| Crystal | Symmetry | Case | Theory | Remark | Result |
|---|---|---|---|---|---|
| gas-phase ligand exchange Al(CH3)2Cl + Si(CH3)3(N(CH3)2) → Al(N(CH3)2)(CH3)2 + SiCl(CH3)3 | - | - | r2SCAN-D4//ωB97X-D3(BJ) | not checked against measurements | enthalpy barrier at 298 K with respect to the free reactants on the singlet potential energy surface 27.7 kJ/mol |
| a 3-atom Fe cluster on bare Si(100), with buckled dimers (p(2×2)) | - | lowest form found, unreacted with the surface | rev-vdW-DF2 | the same calculation in r2SCAN+rVV10 missed its lab check; an atom lies within the surface; may include a change of the surface itself; includes the cost of raising sunken adatoms to the surface; the intact adatom is only metastable; rests on an intact structure that is metastable against reacting with the surface; the flat form isn't level | binding energy per atom relative to isolated adatoms (positive = bound) 0.28 eV |
| B2Zr | P6/mmm | vacancy-mediated migration of Pt, on the Zr sublattice, in a pair with one Zr vacancy | r²SCAN | - | Bader charge on Pt at the saddle point -0.67 e; Pt magnetic moment at the saddle point 0 Bohr magnetons; relaxation volume ΔV_rel at the transition state 2.9 Å3; d_min(Pt-B) at the TS 2.23 Å; d_min(Pt-Zr) at the TS 2.72 Å |
| NV | P-6m2 | vacancy-mediated migration of Ni, on the N sublattice, in a pair with one N vacancy | r²SCAN | not checked against measurements | impurity–vacancy binding energy (positive if attractive) 0.95 eV |
| zinc-blende GaP | - | Au replacing Ga (Au_Ga), charge -1, spin 1/2, about Cs symmetry, nucleus: Ga with 4 P at 2.32 to 2.37 Å, 5.95 Å from the atom with the most spin | r2SCAN on HSE06 geometries | - | spin-up minus spin-down electron count in the atom's Voronoi cell 0.011 electrons |
| α-cristobalite SiO2(101) with 4.9 single silanols per nm² | - | band of the O-H stretch of OH bonded to Si (one mode per cell) at the reacting site after the step O-H* + SiMe3(OMe) → O-SiMe2(OMe)* + CH4, 1.6 nm² cell | rev-vdW-DF2 | not checked against measurements; the product may have lower forms | out-of-plane IR intensity per cell 1.6 km/mol |
| gaseous Ta(SiH3)(CO)4 | - | - | PW6B95-D3(BJ)//ωB97X-D3(BJ) | - | spin-state energy of the triplet with respect to the singlet 54.6 kJ/mol |
| bixbyite In2O3 | Ia-3 | Zn on In's site next to interstitial F, charge -1, spin 1/2, on the In site with 6 O at a mean 2.18 Å, about C1 symmetry, nucleus: F with 2 In at 2.13 to 2.15 Å and 1 O at 2.34 Å, part of the defect, 2.34 Å from the atom with the most spin | DD-PBE0 on HSE06 geometries | - | a_iso(¹⁹F) 111 MHz; ¹⁹F axial hyperfine parameter (A∥ − a_iso)/2 105 MHz; spin-up minus spin-down electron count in the atom's Voronoi cell 0.050 electrons |
| reaction ScCp3(g) + 5/2 SiH2Cl2(g) → ScSi(s) + 3 CpH(g) + 3/2 SiHCl3(g) + 1/2 HCl(g) | - | - | rev-vdW-DF2 | this method missed its lab check, putting depositions too far uphill | electronic energy of reaction 1.72 eV; Δ_rG at 200 °C, p_i = 1 bar for every gas 0.71 eV; Δ_rG at 300 °C, p_i = 1 bar for every gas 0.48 eV; Δ_rG at 400 °C, p_i = 1 bar for every gas 0.27 eV |
| N(CH3)2-elimination step of adsorbed Mo((CH3)3CN)2(N(CH3)2)2 on Mo(110) at an Si areal density of 11.4 nm⁻², yielding Mo((CH3)3CN)2(N(CH3)2)* and N(CH3)2* | - | slab cell with a surface area of 1.75 nm² | harmonic transition-state theory on RPBE//rev-vdW-DF2 | the surface itself rearranges; may be too fast, as any rise to the separated fragments isn't counted | log10 of the reaction probability per incident gas molecule at 300 °C -26.0 |
| amorphous In-Ga mixed oxide with a molar In-to-Ga ratio of 2:1 | - | O atom (bonded to 2 In and 1 Ga; 1.83 Å from the defect) at interstitial H (charge +1; as a hydroxyl; nearest metals In at 2.5 Å, In at 2.6 Å, Ga at 2.6 Å, In at 3.0 Å and In at 3.3 Å) | r²SCAN | such values missed their lab check; a learned potential made the glass | oxygen-17 quadrupolar coupling C_Q -3.14 MHz; electric-field-gradient (EFG) asymmetry η 0.85 |
| theta-Al2O3 | - | F–vacancy complex (F_O–V_O), charge 0, spin 1/2, on the O site with 3 Al at a mean 1.83 Å and the O site with 3 Al at a mean 1.79 Å, about C1 symmetry, nucleus: O with 3 Al at 1.75 to 1.89 Å, 3.09 Å from the atom with the most spin | PBEsol on HSE06 geometries | - | ¹⁷O A_iso -41.0 MHz; ¹⁷O anisotropic HFCC A_aniso (A∥ = A_iso + 2A_aniso) -4.05 MHz; quadrupolar coupling constant χ of oxygen-17 2.51 MHz; spin-up minus spin-down electron count in the atom's Voronoi cell 0.036 electrons |
| Mg solutes at the symmetric Σ11 (113)[1-10] tilt boundary in fcc Al | - | sitting substitutionally on Al positions, solute excess counted as 2.52 solute atoms per nm² | r²SCAN | - | minimum Mg-Al internuclear distance 2.86 Å; expansion normal to the boundary relative to the clean boundary 0.09 Å |
| β-Si3N4(0001) with 6.0 NH2 and 6.0 NH per nm² | - | band of the symmetric N-H stretch of NH2 bonded to Hf (the higher in wavenumber of 2 such; one mode per cell) at the reacting site after the step N-H* + N-Hf(NH2)3* → (N)2Hf(NH2)2* + NH3 (earlier: HfCl4 binds at N-H and loses Cl as HCl, then NH3 replaces the grafted group's Cl with NH2, releasing HCl (three times)), 1.5 nm² cell | PBEsol | not checked against measurements; the product may have lower forms | out-of-plane IR intensity per cell 1.1 km/mol |
| Zn atom dissolved interstitially in amorphous W36Si14N50 | - | starting positions at the largest voids, after relaxation, mean over sites | PBEsol on r2SCAN geometries | the same calculation in r2SCAN missed its lab check; a learned potential made the glass; some hops end in hardly any well; single hops understate the barrier to diffusion | E_m of the easiest single hop 1.14 eV; saddle-point energy of the lowest-barrier hop relative to bulk Zn 1.36 eV |
| MgO(111) fluorinated to 13.1 bridging F per nm², then loaded with 6.6 adsorbed HF per nm² | - | 0.92 nm² slab cell | r2SCAN+rVV10 | a rebuilt layer, which a real surface needn't reach; from a provisional projection | pre-modification ⟨ICOHP(O–Mg)⟩ over unbroken backbonds of outward-displaced surface O coordinated by 2 added H -1.30 eV; mean ICOHP after surface treatment for the intact oxygen–magnesium back bonds of a lifted surface O attached to 2 added H -1.30 eV |